DFT results

At the B3LYP-D4/C-PCM level, the first transition state in the aqueous cleavage of the Si-O bond of Si(OH)3-OB(OH)2 (a cluster model of borosilicate glass) by HF with HCl (3 further explicit waters, etchant at 1 mol/L, its parts already together, associative path; at this point: Si-F forms and H transfer) shows a Si(central)–O(leaving) bond length of 1.635 Å, an imag. freq. (abs. value) of 192 cm-1, an internuclear distance of the nascent Si–F bond of 2.095 Å and an attack angle relative to the bond to the leaving group of 83 °.

According to B3LYP-D4/C-PCM, aqueous Si(CH3)F2-OSiH3 (before any attack on the bond shown by the dash) has a Si(central)–O(leaving) bond length of 1.605 Å.

At the B3LYP-D4/C-PCM level, the second intermediate in the aqueous cleavage of the Si-O bond of Si(CF3)(OH)2-OSiH3 (a cluster model of a low-k film or a silane's monolayer) by HF with H3O⁺ (3 further explicit waters, etchant at 1 mol/L, its parts already together, associative path; at this point: adduct) shows a Si(central)–O(leaving) bond length of 1.855 Å, a d(Si–F) of the new bond of 1.683 Å and an angle θ between the newly formed bond and the bond to the leaving group (LG) of 179 °.

At the B3LYP-D4/C-PCM level, INT3 of HF₂⁻ attack on the Si-O bond of the SiF₃-OSiH₃ cluster model of SiO₂ in aqueous solution (2 further explicit waters, etchant at 1 mol/L, associative path; at this point: adduct) shows a Si(central)–O(leaving) bond length of 1.910 Å.

According to B3LYP-D4/C-PCM, the second transition state in the aqueous cleavage of the Si-O bond of Si(CH3)(OH)2-OSiH3 (a cluster model of a low-k organosilicate) by HF2⁻ (4 further explicit waters, etchant at 1 mol/L, associative path; at this point: Si-O breaks and H transfer) has a Si(central)–O(leaving) bond length of 1.941 Å and an imag. freq. (abs. value) of 617 cm-1.

At the B3LYP-D4/C-PCM level, the sixth transition state in the aqueous cleavage of the Si-O bond of Si(NH2)2(OH)-OSiH3 (a cluster model of silicon oxynitride) by HF with H3PO4 (3 further explicit waters, etchant at 1 mol/L, its parts already together, associative path; at this point: Si-O breaks) shows a Si(central)–O(leaving) bond length of 2.631 Å and an imag. freq. (abs. value) of 85 cm-1.

At the B3LYP-D4/C-PCM level, the second transition state in the aqueous cleavage of the Si-O bond of Si(CH2OH)(OH)2-OSiH3 (a cluster model of a low-k film or a silane's monolayer) by H3PO4 (3 further explicit waters, etchant at 1 mol/L, associative path; at this point: H transfer) shows a Si(central)–O(leaving) bond length of 1.830 Å and an imag. freq. (abs. value) of 359 cm-1.

According to B3LYP-D4/C-PCM, the first intermediate in the aqueous cleavage of the Si-O bond of Si-OH at a corner of the cage Si4O6, whose other corners bear H (a cluster model of SiO2) by OH⁻ (3 further explicit waters, etchant at 1 mol/L, associative path; at this point: adduct) has a Si(central)–O(leaving) bond length of 1.735 Å.

At the B3LYP-D4/C-PCM level, the first transition state in the aqueous cleavage of the Si-O bond of Si(CH3)2(OH)-OH (a cluster model of a low-k organosilicate) by OH⁻ (3 further explicit waters, etchant at 1 mol/L, associative path; at this point: Si-O forms) shows a Si(central)–O(leaving) bond length of 1.683 Å, an imag. freq. (abs. value) of 141 cm-1, an internuclear distance of the nascent Si–O bond of 2.402 Å and an attack angle relative to the bond to the leaving group of 79 °.

According to B3LYP-D4/C-PCM, the second intermediate in the aqueous cleavage of the Si-O bond of SiF3-OHf(OH)3 (a cluster model of a silicate of Hf) by water (3 further explicit waters, in pure water, associative path; at this point: adduct) has a Si(central)–O(leaving) bond length of 1.701 Å.

At the B3LYP-D4/C-PCM level, the intermediate in the aqueous cleavage of the Si-O bond of Si(CH3)2(OH)-OSi(OH)3 (a cluster model of a low-k organosilicate) by F⁻ (3 further explicit waters, etchant at 1 mol/L, associative path; at this point: adduct) shows a Si(central)–O(leaving) bond length of 1.678 Å, a d(Si–F) of the new bond of 1.848 Å and an angle θ between the newly formed bond and the bond to the leaving group (LG) of 87 °.

At the B3LYP-D4/C-PCM level, the first transition state in the aqueous cleavage of the Si-O bond of Si(NH2)3-OSiH3 (a cluster model of silicon oxynitride) by H2F3⁻ (3 further explicit waters, etchant at 1 mol/L, associative path; at this point: Si-F forms and H transfer) shows a Si(central)–O(leaving) bond length of 1.631 Å, an imag. freq. (abs. value) of 42 cm-1, an internuclear distance of the nascent Si–F bond of 2.684 Å and an attack angle relative to the bond to the leaving group of 173 °.

At the B3LYP-D4/C-PCM level, the Si-O acid-hydrolysis TS2 of the SiO₂ cluster model Si(OH)₂F-OSi(OH)₃ with H₃O⁺ in water (4 further explicit waters, etchant at 1 mol/L, associative path; at this point: H transfer) shows a Si(central)–O(leaving) bond length of 1.704 Å and an imag. freq. (abs. value) of 169 cm-1.

At the B3LYP-D4/C-PCM level, the second transition state in the aqueous cleavage of the Si-O bond of Si(OSiH3)2(CH3)-OSiH3 (a cluster model of a low-k organosilicate) by water (helped by F⁻) (3 further explicit waters, etchant at 1 mol/L, associative path; at this point: 2 H transfers) shows a Si(central)–O(leaving) bond length of 1.820 Å and an imag. freq. (abs. value) of 421 cm-1.

At the B3LYP-D4/C-PCM level, the Si(CH₃)(OH)₂-OSiH₃ cluster (model of a low-k organosilicate) at the second transition state of aqueous Si-O cleavage by OH⁻ (2 further explicit waters, etchant at 1 mol/L, associative path; at this point: Si-O breaks) shows a Si(central)–O(leaving) bond length of 2.216 Å and an imag. freq. (abs. value) of 154 cm-1.

At the B3LYP-D4/C-PCM level, the second intermediate in the aqueous cleavage of the Si-O bond of Si(OH)3-OH by H3PO4 (no further explicit waters, etchant at 1 mol/L, associative path; at this point: adduct) shows a Si(central)–O(leaving) bond length of 2.029 Å.

According to B3LYP-D4/C-PCM, INT2, acid hydrolysis of the Si–O bond of cluster Si(OH)₂F–OSi(OH)₃ (models SiO₂) with H₃O⁺ in water (6 further explicit waters, etchant at 1 mol/L, associative path; at this point: adduct) has a Si(central)–O(leaving) bond length of 1.873 Å.

According to B3LYP-D4/C-PCM, the first intermediate in the aqueous cleavage of the Si-O bond of Si(OSiH3)2(OH)-OH (a cluster model of SiO2) by water (3 further explicit waters, in pure water, associative path; at this point: adduct) has a Si(central)–O(leaving) bond length of 1.681 Å.

According to B3LYP-D4/C-PCM, TS2 of the aqueous SiF₃-OSiH₃ + H2O reaction (Si–O cleavage, cluster model of SiO₂) (2 further explicit waters, in pure water, associative path; at this point: H transfer) has a Si(central)–O(leaving) bond length of 1.641 Å and an imag. freq. (abs. value) of 76 cm-1.

According to B3LYP-D4/C-PCM, the fourth transition state in the aqueous cleavage of the Si-O bond of SiF3-OSn(OH)3 (a cluster model of a silicate of Sn) by HF with H3O⁺ (3 further explicit waters, etchant at 1 mol/L, its parts already together, associative path; at this point: Si-O breaks and H transfer) has a Si(central)–O(leaving) bond length of 2.762 Å and an imag. freq. (abs. value) of 55 cm-1.

At the ωB97X-D3(BJ) level, the gas-phase reaction SiH₂(N(CH₃)₂)(OCH₃) + CH₃OH = SiH(N(CH₃)₂)(OCH₃)₂ + H₂ shows a Si-O distance (new bond, first product) of 1.64 Å, a Mayer bond order (MBO) of the newly formed Si–O bond in the first product of 1.19, a Hirshfeld charge of Si in the first product of 0.46 e, a new H-H bond length (product 2) of 0.76 Å and a Mayer bond order (MBO) of the H–H bond formed in the second product of 1.00.